First-principles data

crystal; symmetry; case; theory; result
PdNi2B; #63; C(B), 1 in 6; r2SCAN; "lattice constant a 2.906 Å; lattice constant b 8.424 Å; lattice constant c 6.758 Å; mean distance from the doped site to its 9 nearest neighbours 2.255 Å; change in volume per atom 0.771 %"
PtTeCl2; -; neutral v(Pt) in a sheet, 32-atom cell; r2SCAN; "height between the outermost atoms 6.646 Å; mean outward shift of the defect site's first shell of neighbours 0.022 Å; largest shift of a host atom 0.874 Å"